First-principles data

[DFT (r2SCAN)] antiferroelectric ZrPbO₃, Mo replacing Zr: distance from the Mo atom to its nearest neighbour, O (charge +2) = 1.83 Å, displacement of the Mo atom from the lattice site (charge +2) = 0.07 Å, distance from the Mo atom to its nearest neighbour, O (charge +1) = 1.83 Å, displacement of the Mo atom from the lattice site (charge +1) = 0.03 Å, distance from the Mo atom to its nearest neighbour, O (charge 0) = 1.97 Å, displacement of the Mo atom from the lattice site (charge 0) = 0.05 Å
[r2SCAN+rVV10] H-terminated Si₀.₅Ge₀.₅(100)-(2×1) (one H per dimer atom), band of the scissor of CH2 bonded to C and N (mixed with the antisymmetric deformation of CH3 bonded to C; 2 modes per cell) at the reacting site after the step Si-H* + Hf(NEtMe)4 → Si-Hf(NEtMe)3* + HNEtMe, A_cell = 1.2 nm² (remark: one random arrangement of the alloy; the product may have lower forms): harmonic wavenumber of the band's lowest mode = 1455 cm-1, harmonic wavenumber of the band's highest mode = 1467 cm-1
[RPBE on rescaled rev-vdW-DF2 geometries] P in-diffusion at the Si-terminated (021) surface of C49-TiSi₂, axes a < c < b, 1.2 P atoms/nm², from its most stable site up to 2.37 Å deep to that 2.37 to 4.73 Å deep (remark: not checked against measurements; the real surface would probably be partly covered by its own adatoms; a host atom moved far off its site; metastable, as a structure with a displaced host atom lies over 1 eV lower; the saddle leads to a state with a displaced host atom; not the effective barrier, as the route passes a lower minimum that would trap the atom): energy of the saddle point relative to the starting site (without zero-point energy) = 1.88 eV
[PBEsol ΔSCF on r2SCAN geometries] amorphous SiO2 between Mo(110) electrodes with 1.8 more O per nm², added Mg atom (bonded to 3 O at 1.84 to 1.99 Å; 3.2 Å into the amorphous SiO2 from the electrode's outer plane) at Mg on Si's site (3.2 Å into the amorphous SiO2 from the electrode's outer plane) in a stack (remark: atoms' shifts narrowly missed their lab check; one small model of the interface; the stack has a lower, rebuilt form; includes a wider rearrangement of the stack; the oxide's binding energies are probably too high): core-level Mg 2p binding energy (from the Fermi level, calibrated to one measured line) = 50.53 eV
[r2SCAN+rVV10] (101)-oriented alpha-cristobalite SiO₂ with 4.9 Q3 Si-OH surface sites per nm², band of the C-H stretch of CH2 bonded to C and N (the lower in wavenumber of 2 such; one mode per cell) at the reacting site after the step O-H* + SiMe3(NEt2) → O-SiMe2(NEt2)* + CH4, A_cell = 1.6 nm² (remark: such values missed their lab check in r2SCAN+rVV10; the product may have lower forms): harmonic wavenumber = 2976 cm-1, anharmonic wavenumber (Morse estimate) = 2840 cm-1, harmonic wavenumber with D in place of H = 2173 cm-1
[hybrid DFT (HSE06)] beta-Si₃N₄, Se replacing N, charge +2, spin 1/2, on the N site with 3 Si at a mean 1.73 Å, about C3h symmetry, nucleus: N with 3 Si at 1.78 Å, 2.75 Å from the atom with the most spin, mean of 2 alike: principal ¹⁴N hyperfine value (smallest in size) = 9.86 MHz, principal ¹⁴N hyperfine value (middle in size) = 9.86 MHz, principal ¹⁴N hyperfine value (largest in size) = 40.0 MHz, core-polarization part of the isotropic ¹⁴N hyperfine coupling = -9.96 MHz
[DFT (r2SCAN)] amorphous oxide with a metal composition of In:Ga:Zn = 4:1:1, In atom (neighbours O at 2.17, 2.21, 2.24, 2.25 and 2.26 Å; H at 1.85 Å; nearest metal Ga at 3.20 Å; 1.85 Å from the defect) at an O vacancy with one H 3.7 Å away (charge -1; as H on metal; the missing O was bonded to 4 In; the metals nearest to the vacant site are Ga at 1.7 Å, In at 1.7 Å, In at 1.8 Å, In at 3.2 Å and Zn at 3.6 Å) (remark: not checked against measurements; a learned potential made the glass; it may ionize in a larger cell; metals trap two of the electrons, and in HSE06 such forms are almost never as stable as charge +1; without the cell's charged background, about 0.2 eV higher per unit of positive charge; with the core hole its sign may differ): initial-state In 1s binding-energy shift (relative to its element's mean in the defect-free film) = 0.17 eV, initial-state In 1s binding-energy shift (relative to the same atom without the defect) = 0.32 eV
[r2SCAN on r2SCAN+rVV10 geometries] F-terminated Si(100)-(2×1) (one F per dimer atom), surface F atom (bonded to Si, and to Zr of the adsorbate; 0.1 Å above the adsorbate-free surface's top heavy atom) beside intact adsorbed Zr(NMe2)4, adsorbed at a surface density of 0.85 × 10¹⁴ per cm² (remark: at best metastable, as a reacted form is lower): Bader charge of F (ground state) = -0.86 e, Bader charge of F (with the core hole, counting its charge) = -0.09 e
[LAK on r2SCAN geometries] amorphous GaZnO_x (Ga/Zn = 1/5), Zn atom (bonded to 4 O; 3.59 Å from the defect) at an O vacancy holding one H (charge +1; as H on metal; the missing O was bonded to 1 Ga and 2 Zn; nearest metals Ga at 1.7 Å, Zn at 1.9 Å, Zn at 2.1 Å, Ga at 3.2 Å and Zn at 3.2 Å) (remark: such values missed their lab check; a learned potential made the glass): quadrupole coupling C_Q of ⁶⁷Zn = 32.9 MHz
[PBEsol ΔSCF on r2SCAN+rVV10 geometries] (0001) face of ruthenium with 25% of its hcp hollows filled by oxygen in a 2×2 superstructure, surface Ru atom (bonded to 9 Ru, and to Cl and Si of the adsorbate; 1.2 Å below the adsorbate-free surface's top heavy atom) beside the adsorbed product of the step Si2Cl6 → SiCl3* + SiCl3* (SiCl3 = trichlorosilyl), adsorbed at a surface density of 0.99 × 10¹⁴ per cm² (remark: its lab check passed, but had no case like this; the product may have lower forms): core-level Ru 3d5/2 binding energy (from the Fermi level, calibrated to one measured line) = 279.80 eV, core-level Ru 3d5/2 binding-energy shift (relative to the substrate's own line) = -0.19 eV
[hybrid DFT (HSE06)] ZrHfO₄ (No. 7), La replacing Zr, polar orthorhombic phase, Hf and Zr in alternate (001) planes, charge +1, spin 1, about C1 symmetry, nucleus: Zr with 7 O at 2.02 to 2.28 Å, 7.23 Å from the atom with the most spin (remark: a lower, rearranged state exists; the defect's images may have set the spin's place; the isotropic part is numerically unsure by about 3 MHz; the isotropic part lacks core polarization): isotropic ⁹¹Zr hyperfine coupling a = 8.24 MHz
[hybrid DFT (HSE06)] oxygen vacancy with an added hydrogen atom near the interface of monoclinic HfO₂(001) deposited on amorphous SiO₂, distance to interface 2 = 0.5 Å, in m-HfO₂ (remark: one site in one model): net spin moment (charge state +1) = 0.00 μB, length of the H atom's shortest bond, to Si (charge state +1) = 1.552 Å, intrinsic atomic orbital (IAO) charge of the H atom (charge state +1) = -0.27 e
[RPBE//rev-vdW-DF2] reaction Ni(CH2CHCH2)(Cp)* + H* → Ni(CH2CHCH2)* + CpH* on Al-terminated NiAl(100) (remark: this method puts whole depositions too far uphill): reaction energy (each species adsorbed separately) = -1.35 eV
[DFT (r2SCAN)] Ir (Fm-3m), Ru-O pair (Ru on Ir's site and O off-centre on a vacant Ir site), 108-site supercell, 4.30 Å apart, on lattice sites 4.72 Å apart, sharing 1 host neighbour, O beside 3 Ir (remark: this method missed its lab check on indium's pairs in Cu and Ag; may include binding to the vacancy beside O): binding energy (positive if they attract) = 0.023 eV
[r2SCAN on r2SCAN+rVV10 geometries] sphalerite-type ZnS(110) with one H₂S for each top-layer Zn, one third of them dissociated into SH and H, surface S atom (bonded to Zn, and to Si of the adsorbate; accepting 2 H bonds from S; 0.1 Å below the adsorbate-free surface's top heavy atom) beside the adsorbed product of the step S-H* + SiH3(NiPr2) → S-SiH3* + HNiPr2, adsorbed at a surface density of 0.82 × 10¹⁴ per cm² (remark: the surface is metastable, as it has a lower form; the product may have lower forms): Bader charge of S (ground state) = -1.19 e, Bader charge of S (with the core hole, counting its charge) = -0.71 e
[HISS] O vacancy in amorphous In–Ga–Zn–O with a cation ratio In:Ga:Zn of 3:2:1, 174-atom cell, configuration 8 (remark: a learned potential made the glass; not checked against measurements): long-range migration barrier from the deepest site (charge +2) = 1.72 eV
[DFT (r2SCAN)] baddeleyite (ZrO₂), complex of interstitial O and Ti replacing Zr, charge 0, atom: Zr with 8 O at 2.08 to 2.29 Å, 2.2 Å from the defect: Bader charge of Zr (ground state) = 2.66 e, change in the Bader charge of Zr (from the perfect crystal) = 0.00 e
[LAK on r2SCAN geometries] amorphous InZnO_x (In/Zn = 5/1), O atom (bonded to 3 In and 1 Zn; 3.12 Å from the defect) at interstitial H (charge -1; as H on metal; nearest metals Zn at 1.8 Å, In at 2.0 Å, In at 3.3 Å, In at 3.3 Å and In at 3.4 Å) (remark: such values missed their lab check; a learned potential made the glass; usually not the lowest form at this charge): quadrupole coupling C_Q of ¹⁷O = -1.79 MHz
[DD-RSH-CAM] AlInP₂ (No. 115), C replacing In: distance from the C atom to its nearest neighbour, P (charge +1) = 1.99 Å, displacement of the C atom from the lattice site (charge +1) = 0.02 Å, distance from the C atom to its nearest neighbour, P (charge 0) = 1.87 Å, displacement of the C atom from the lattice site (charge 0) = 0.61 Å, distance from the C atom to its nearest neighbour, P (charge -1) = 1.83 Å, displacement of the C atom from the lattice site (charge -1) = 0.85 Å
[DFT (r2SCAN)] amorphous InZnO_x (In/Zn = 1/1), O atom (bonded to 2 In and 2 Zn; 2.86 Å from the defect) at an O vacancy with one H 2.0 Å away (charge -1; as H on metal; the missing O was bonded to 1 In and 3 Zn; the metals nearest to the vacant site are In at 1.6 Å, Zn at 1.9 Å, Zn at 2.1 Å, Zn at 2.6 Å and Zn at 3.3 Å) (remark: not checked against measurements; a learned potential made the glass; it may ionize in a larger cell; metals trap two of the electrons, and in HSE06 such forms are almost never as stable as charge +1; without the cell's charged background, about 0.2 eV higher per unit of positive charge; with the core hole its sign may differ): initial-state O 1s binding-energy shift (relative to its element's mean in the defect-free film) = -0.29 eV, initial-state O 1s binding-energy shift (relative to the same atom without the defect) = -0.03 eV
[DFT (r2SCAN)] amorphous InGaO_x (In/Ga = 1/2), In atom (with a share of the trapped electrons; neighbours O at 2.16, 2.23, 2.31, 2.31 and 2.51 Å; nearest metal Ga at 2.61 Å; 3.75 Å from the defect) at interstitial H (charge -1; as a hydroxyl; nearest metals Ga at 2.3 Å, In at 2.5 Å, In at 2.5 Å, In at 2.8 Å and Ga at 3.1 Å) (remark: such values missed their lab check, which had only other elements; a learned potential made the glass; metals trap two of the electrons, and in HSE06 such forms are almost never as stable as charge +1; includes a lasting rearrangement of the glass): quadrupole coupling C_Q of ¹¹⁵In = -255 MHz, field-gradient asymmetry η = 0.85
[LAK on r2SCAN geometries] amorphous oxide with a metal composition of In:Ga:Zn = 3:1:2, Zn atom (bonded to 4 O; 3.19 Å from the defect) at interstitial H (charge -1; as H on metal; nearest metals Ga at 1.7 Å, In at 1.9 Å, In at 2.3 Å, Zn at 3.2 Å and Ga at 3.5 Å) (remark: such values missed their lab check; a learned potential made the glass; usually not the lowest form at this charge): quadrupole coupling C_Q of ⁶⁷Zn = 17.0 MHz
[HISS] cubic In₂O₃, complex of the H interstitial and Zn replacing In, In site in a shell of 6 O, mean radius 2.19 Å, charge states +1 and 0 with net moments of 1 μB and 0 μB respectively, the 0 state being metastable (remark: the host also self-traps holes; such values missed their lab check): vertical photoionization energy (hole release from charge +1) = 2.38 eV
[HISS] GaN, complex of a N monovacancy and Be replacing Ga, μ_tot(q = +1) = 1 μB, μ_tot(q = 0) = 0 μB (remark: one charge is never the lowest (negative U); such values missed their lab check): emission width at 0 K (electron capture at charge +1) = 0.43 eV
[DFT (r2SCAN)] CoSi2 (Fm-3m), Ca migration by the vacancy mechanism, on Si's site, paired with a vacancy of Si, rich limits set by the pure elements or spontaneous vacancies, ignoring other compounds (remark: this method missed its lab check; an upper bound; diffusion in real samples may be far faster): activation energy of diffusion with equilibrium vacancies (Co-rich) = 1.93 eV, activation energy of diffusion with equilibrium vacancies (Si-rich) = 2.55 eV
[DFT (r2SCAN)] N_O with added H near the a-HfO₂/a-InGa₃Zn₂O₈ interface, 2.3 Å deep in a-InGa₃Zn₂O₈, measured from interface 1 (remark: one site in one model; includes a wider rearrangement of the stack; not checked against measurements): binding energy (positive if bound) relative to a free H atom (charge +2 before and after) = 3.69 eV, binding energy (positive if bound) relative to a free H atom (charge +1 before and after) = 3.76 eV, binding energy (positive if bound) relative to a free H atom (charge 0 before and after) = 4.66 eV, binding energy (positive if bound) relative to a free H atom (Fermi level at the CBM of amorphous InGa3Zn2O8) = 4.51 eV
[DD-RSH-CAM] ZnMgSe₂ (No. 115), Ag interstitial, ordered alloy (remark: a lower state may be missing; this method missed its lab check): highest stable charge = 1 e, lowest stable charge = -1 e
[DFT (r2SCAN)] V2N (P-31m), Ir migration by the interstitial mechanism: Bader charge of Ir (in the lowest state) = -1.86 e, magnetic moment of Ir (in the lowest state) = 0 μB, relaxation volume (in the lowest state) = 20.0 Å³, shortest Ir-V distance (in the lowest state) = 2.20 Å
[rev-vdW-DF2] bare Pt(111), ordered monolayer of the phosphonic acid C11H26NO3P (R-PO(OH)2 → RPO3H* + ½ H2, R = 11-aminoundecyl), 4.28 molecules per nm², 2 per cell (remark: this kind of calculation missed its lab check; such tilts were far too large): mean tilt of the tails from the surface normal = 39.5 degrees
[r2SCAN+rVV10] Ge(111):H with one H per top Ge, etch step (*Ge)SiHCl2 + H(g) → *Ge• + SiH2Cl2(g) (H• breaking the last Si-Ge back bond, from the Si side), A = 1.25 nm² per surface cell (remark: this method missed its lab check on barriers; any barrier to the etchant's arrival is left out; its electronic state is in doubt; semilocal DFT tends to lower or remove radicals' barriers; the saddle covers only a later part of the step): activation barrier (from the start of the path) = 0.21 eV, transition-state energy (relative to the separated reactants) = -0.78 eV, overall barrier (largest rise from any state to a later one, desorption included) = 0.23 eV
[r2SCAN with half a core hole] amorphous InZnO_x (In/Zn = 1/2), O atom (neighbours Zn at 1.90 Å (which has 4 O), Zn at 1.98 Å (4 O), Zn at 2.22 Å (4 O), In at 2.32 Å (6 O)), melt-quench model no. 7, without defects, 1 eV smearing, energy calibration from the experimental ZnO peak position (remark: such values missed their lab check; a learned potential made the glass): onset of the O K-edge absorption (where the cross-section reaches 0.25 Mb) = 531.47 eV, centroid of the O K-edge absorption (over 528 to 548 eV) = 538.34 eV, peak energy of the O K-edge absorption (1st of 3 peaks) = 534.1 eV, peak energy of the O K-edge absorption (2nd of 3 peaks) = 537.8 eV, peak energy of the O K-edge absorption (3rd of 3 peaks) = 546.1 eV
[hybrid DFT (HSE06)] W_Zn with added H near the a-Al₂O₃/a-InGaZn₄O₇ interface, 0.0 Å deep in a-Al₂O₃, measured from interface 1 (remark: one site in one model; the passivant doesn't stay bonded at the defect; its depth differs with its charge): net spin moment (charge state +3) = 2 μB, largest Hirshfeld spin of one atom, on W (charge state +3) = 1.55 μB